{"formula": "(001)-oriented BiPtSb surface", "sg": "P213, No. 198", "case": "thickness t = 13.2 Å", "xc": "r2SCAN+SOC", "density of electronic states g(E) within roughly 0.2 eV on either side of the Fermi level [states/eV per atom]": 0.311}
{"formula": "YNi2CuGa4", "sg": "R-3m", "case": "(11-20) surface, 8.1 Å film", "xc": "vdW-DF2", "remark": "doubtful", "density of electronic states g(E) within roughly 0.2 eV on either side of the Fermi level [states/eV per atom]": 0.457}
{"formula": "AgAl3Ni2", "sg": "P3m1, No. 156", "xc": "HSE06", "density of electronic states g(E) within roughly 0.2 eV on either side of the Fermi level [states/eV per atom]": 0.321}
{"formula": "Mg2LaPt", "sg": "Cmcm", "case": "(010) surface, 5.2 Å film", "xc": "rev-vdW-DF2", "remark": "doubtful", "density of electronic states g(E) within roughly 0.2 eV on either side of the Fermi level [states/eV per atom]": 0.729}
{"formula": "NiAgCu3", "sg": "R3m", "case": "(11-20) surface, 7.8 Å film", "xc": "r2SCAN", "density of electronic states g(E) within roughly 0.2 eV on either side of the Fermi level [states/eV per atom]": 0.467, "spin polarisation near the Fermi level [%]": -28.32, "maximum site-projected spin moment [μ_B]": 0.747}
{"formula": "(001)-oriented AlSe2Y3 surface", "sg": "Immm, No. 71", "case": "thickness t = 12.7 Å", "xc": "LDA", "density of electronic states g(E) within roughly 0.2 eV on either side of the Fermi level [states/eV per atom]": 0.242}
{"formula": "(110)-oriented GaPdY2 surface", "sg": "P4/mmm, No. 123", "case": "thickness t = 12.4 Å", "xc": "PBEsol", "remark": "doubtful", "density of electronic states g(E) within roughly 0.2 eV on either side of the Fermi level [states/eV per atom]": 0.667}
{"formula": "(110)-oriented BiCaCu surface", "sg": "F-43m, No. 216", "case": "thickness t = 11.6 Å", "xc": "r2SCAN", "density of electronic states g(E) within roughly 0.2 eV on either side of the Fermi level [states/eV per atom]": 0.066}
{"formula": "(100)-oriented LuPd2Si surface", "sg": "Pnma, No. 62", "case": "thickness t = 10.7 Å", "xc": "HSE06", "density of electronic states g(E) within roughly 0.2 eV on either side of the Fermi level [states/eV per atom]": 0.362}
{"formula": "In2AsSb", "sg": "C2/m", "case": "(100) surface, 13.5 Å film", "xc": "r2SCAN+SOC", "density of electronic states g(E) within roughly 0.2 eV on either side of the Fermi level [states/eV per atom]": 0.472}
{"formula": "(10-10)-oriented ScTi2Zn6 surface", "sg": "P6/mmm, No. 191", "case": "thickness t = 12.7 Å", "xc": "r2SCAN", "density of electronic states g(E) within roughly 0.2 eV on either side of the Fermi level [states/eV per atom]": 0.936}
{"formula": "(001)-oriented Co5Ir2 surface", "sg": "C2/m, No. 12", "case": "thickness t = 5.6 Å", "xc": "PBEsol", "remark": "doubtful: two programs disagree under PBEsol", "density of electronic states g(E) within roughly 0.2 eV on either side of the Fermi level [states/eV per atom]": 1.690, "spin polarisation near the Fermi level [%]": -38.27, "maximum site-projected spin moment [μ_B]": 1.758}
{"formula": "YCo2Ge2", "sg": "I4/mmm", "xc": "vdW-DF3-opt1", "density of electronic states g(E) within roughly 0.2 eV on either side of the Fermi level [states/eV per atom]": 0.662}
{"formula": "(010)-oriented Al2AuTi3 surface", "sg": "Cmmm, No. 65", "case": "thickness t = 17.6 Å", "xc": "PBEsol", "density of electronic states g(E) within roughly 0.2 eV on either side of the Fermi level [states/eV per atom]": 1.169}
{"formula": "(100)-oriented AgLaPdSn2 surface", "sg": "P4/nmm, No. 129", "case": "thickness t = 9.1 Å", "xc": "HSE06", "density of electronic states g(E) within roughly 0.2 eV on either side of the Fermi level [states/eV per atom]": 0.545}
{"formula": "BaCa2Mg", "sg": "P4/mmm, No. 123", "xc": "HSE06", "density of electronic states g(E) within roughly 0.2 eV on either side of the Fermi level [states/eV per atom]": 1.001, "avg. Fermi velocity v_F [10⁵ m/s]": 3.483}